{"compound": "Ir3Mo", "space_group": "Cmcm, No. 63", "method": "GGA-PBEsol", "density of states within about 0.4 eV of the Fermi level [states/eV per atom]": 0.617}
{"compound": "Os3MnHf2", "space_group": "R-3m, No. 166", "system": "lattice fixed to that of Hf2MnFe3", "method": "PBEsol+DMFT", "largest lasting moment of a d shell in the paramagnet [μB]": 0.887, "largest instantaneous moment of a d shell [μB]": 2.178, "mass enhancement of the quasiparticles": 1.417}
{"compound": "SnCdAg2S2Se2", "space_group": "Ama2, No. 40", "method": "r²SCAN", "density of states within about 0.4 eV of the Fermi level [states/eV per atom]": 0.260, "energy relative to the Fmm2 order [meV/atom]": 95.66}
{"compound": "PbIrZr", "space_group": "P-62m, No. 189", "method": "GGA-PBEsol", "lowest optical phonon at the zone centre (negative if imaginary) [cm⁻¹]": 49.16}
{"compound": "HfTiZr2Ta4Ge4", "space_group": "P4mm", "method": "PET-MAD-S 1.6 (machine-learned potential)", "volume [Å³ per atom]": 18.2}
{"compound": "GaCo2Mg2", "space_group": "Immm, No. 71", "system": "lattice fixed to that of Mg2Pd2Ga", "method": "GGA-PBEsol", "density of states within about 0.2 eV of the Fermi level [states/eV per atom]": 0.882, "spin polarisation near the Fermi level [%]": -43.81, "largest spin moment on one atom [μB]": 0.714}
{"compound": "Ga12W", "space_group": "Im-3, No. 204", "method": "SevenNet-l3i5 (machine-learned potential)", "longitudinal speed of sound in a polycrystal [km/s]": 3.076, "transverse speed of sound in a polycrystal [km/s]": 1.187, "elastic Debye temperature [K]": 153.3}
{"compound": "GaVO4", "space_group": "C2/m", "system": "on the lattice of GaNbO4", "method": "r²SCAN", "mean distance to the nearest neighbour [Å]": 1.823, "mean distance from the V site to its 6 nearest neighbours [Å]": 2.000}
{"compound": "Hg2Cd2MgTe5", "space_group": "R3m, No. 160", "method": "HSE", "calculated band gap [eV]": 0.83}
{"compound": "Pd6SbTe2", "space_group": "I4mm, No. 107", "system": "under 2.5 GPa pressure", "method": "GGA-PBEsol", "volume [Å³ per atom]": 18.2}
{"compound": "Cu3Co3Fe2", "space_group": "P-4m2, No. 115", "system": "uniaxial strain ∥ [110]: +2%", "method": "GGA-PBEsol", "lattice constant a [Å]": 3.597, "lattice constant c [Å]": 6.825, "density [g/cm³]": 9.010, "mean distance to the nearest neighbour [Å]": 2.462, "shortest distance from Fe to its first shell of neighbours [Å]": 2.447, "longest distance from Fe to its first shell of neighbours [Å]": 2.565}
{"compound": "Te2O2SeS", "space_group": "Pm, No. 6", "method": "r²SCAN", "electron effective mass [electron masses]": 0.28}
{"compound": "KLiAuAs", "space_group": "R3m", "method": "MACE-MPA-0 (machine-learned potential)", "formation energy [eV per atom]": -0.50}
{"compound": "NiB2SiO6", "space_group": "R-3", "method": "CHGNet 0.3.0 (machine-learned potential)", "bulk modulus [GPa]": 147}
{"compound": "NiZr3Hf3Sb2", "space_group": "P-62m, No. 189", "method": "PET-OMat-S (machine-learned potential)", "bulk modulus [GPa]": 118}
{"compound": "YGe", "space_group": "P63/mmc, No. 194", "system": "starting model isostructural with NiAs", "method": "r²SCAN", "volume [Å³ per atom]": 25.9}